DFT results

Calculations on YTe₂S (space group Cmcm, No. 63) with r2SCAN+rVV10 yield a spin polarization of the current (negative for minority spin) of 0.00 %, an rms Fermi velocity of 17.44 10⁵ m/s, a smallest principal plasma frequency of 0.31 eV, a resistivity scaling figure of merit ρ0 × λ of 18.8 10⁻¹⁶ Ω m², a best-axis ρλ product of 12.1 10⁻¹⁶ Ω m² and a ħω_p (largest principal component) of 8.45 eV.

With DFT-HSE06, we obtain for Pb₃BiNiNb₃O₁₃ (space group P1, No. 1) a computed direct band gap of 1.89 eV.

Calculations on LiN3 (space group C2/m) with r2SCANh yield a computed bandgap energy of 5.0 eV.

Calculations on Ca4ZnAl2Si3Te2 (space group R3m) with DFT-HSE06 yield a cell volume per atom of 25 Å³ per atom.

Calculations on the Na-Zn-Al compound Na₂Zn₁₁Al₆ (space group R-3m, No. 166) (wavelength: 633, thickness: 10) with PBEsol, for the best-conducting or the mean polarisation yield an Epl of the lowest plasmon mode (best-conducting or average polarization) of 12.64 eV.

With r2SCAN+rVV10, we obtain for Na₂Ca(O₂)₂ (space group Immm, No. 71) an elastic shear modulus of 20 GPa and a Young's modulus of 54 GPa.

With DFT-r2SCAN, we obtain for SrWSiN₄ (space group P6₃, No. 173) a D_calc of 5.54 g/cm³ and a cohesive energy per atom of 5.89 eV/atom.

With DFT-HSE06, we obtain for K₂ZnGeS₄ (space group I-42m, No. 121) a computed bandgap energy of 3.8 eV.

With DFT-HSE06, we obtain for AgHgAsF₆ (space group P312, No. 149) a computed direct band gap of 2.60 eV and a computed band gap in the presence of spin-orbit coupling of 2.24 eV.

Calculations on ZrPo₂Te₃ (space group Cmcm, No. 63) with optB88-vdW yield a computed bandgap energy of 0.0 eV.

With r2SCAN+rVV10, we obtain for Ni₄B₉N₉Br₈ (space group P3m1, No. 156) a ΔEf of -1.1 eV/atom.

Calculations on CaGa₃AlThN₆ (space group P1, No. 1) with DFT-PBEsol yield a ΔEf of -0.9 eV/atom.

With DFT-PBEsol, we obtain for the Fe-Co-Ni-Ga compound Fe₃Co₄Ni₈Ga (space group I4/mmm, No. 139) a phonon-limited resistivity along the most conductive direction at room temperature of 3.57 μΩ cm, a mean spin polarization of the phonon-limited electrical conductivity of 95 %, an absolute value of the average spin polarisation of the phonon-limited current of 95 % and a phonon-limited current spin polarization P, maximized over direction of 96 %.

Calculations on LiAsSe₂ (space group Pm, No. 6) with r2SCAN+rVV10 yield a D_calc of 4.63 g/cm³ and a cohesive energy per atom of 3.16 eV/atom.

With r2SCAN+U+rVV10, we obtain for MoOF3 (space group Imm2) a magnetic moment of 0.0 μB per atom.

Calculations on a (101)-oriented surface of sodium bismuth selenide (NaBiSe₂) (space group I4₁/amd, No. 141) with r2SCAN+rVV10 yield a specific surface energy of 0.4 J m⁻².